When the (110) surface of ScPd5Zn4 (P4/mmm) (9.0 Å film) is calculated with AM05, the work function Φ is 3.99 eV. When a (010) slab of Au5PdCa6 (Cmmm, no. 65) (7.5 Å film) is calculated with PBEsol, the work function Φ is 2.99 eV. We ran PBEsol on a (110) slab of Ag3RuSc4 (P4/mmm, no. 123) (9.2 Å film) and found that its work function Φ is 3.71 eV. When a (100) slab of InCu8 (I4/mmm, no. 139) (7.8 Å film) is calculated with BEEF-vdW, the work function Φ is 4.64 eV. We ran PBEsol on a (10-10) slab of Sn6MgBa2 (P-3m1, no. 164) (18.0 Å film) and found that its work function Φ is 2.96 eV. When a (100) slab of WV9 (P21/m, no. 11) (14.0 Å film) is calculated with r2SCAN, the work function Φ is 3.89 eV. When the (10-10) surface of TaMoAs2 (P-3m1) (5.7 Å film) is calculated with r²SCAN+SOC, the work function Φ is 4.67 eV. We ran rMS-RPBEl on the (110) surface of Mg2ZrRh (P4mm) (9.2 Å film) and found that its work function Φ is 3.72 eV. We ran HISS on a (10-10) film of Hf3RhPd2Al3 (about 12 Å thick (on the ordered crystal's own axes), with Li for the outermost Pd) and found that its work function Φ is 3.62 eV. When the (10-10) surface of YAuSi (P-62m) (6.0 Å film) is calculated with r2SCAN, the work function Φ is 3.13 eV. When the (11-20) surface of HfTi2C2 (R-3m) (7.9 Å film) is calculated with HSE06, the work function Φ is 3.23 eV. When a (100) slab of Mo4W3Ta (Immm, no. 71) (7.9 Å film) is calculated with r2SCAN, the work function Φ is 4.15 eV. When a (001) slab of Ga2Co (Cmcm, no. 63) (12.1 Å film) is calculated with vdW-DF, the work function Φ is 4.11 eV. When a (100) slab of InPtRh2 (I4/mmm, no. 139) (6.0 Å film) is calculated with PBEsol, the work function Φ is 4.96 eV. We ran WC on the (100) surface of In2Sn5 (Immm) (6.7 Å film) and found that its work function Φ is 3.98 eV. We ran PBEsol on a (100) slab of IrSrBN (P4/nmm, no. 129) (16.9 Å film) and found that its work function Φ is 3.78 eV.